DFT results

Crystal, System, Functional, Remark, Isotope shift of the harmonic wavenumber (³⁴S in place of ³²S at an S 2.35 Å from the defect's F) [cm-1]
wurtzite gallium nitride, "sulfur-fluorine pair (S_N–F_i), charge 0, Cs symmetry, local vibrational mode: the 5th highest of 7, in a phonon gap", r2SCAN, "its lab check passed, but had no case like this", -2.9